DFT results

We ran HSE06 on CsLiHfBr4Cl2 in C2 and found that its calculated band gap is 4.78 eV.

When ordered In0.4Ga0.2Al0.4N in R3m (under uniaxial strain of +2% in the [1-100] direction) is calculated with PBEsol, the calculated band gap is 0.74 eV.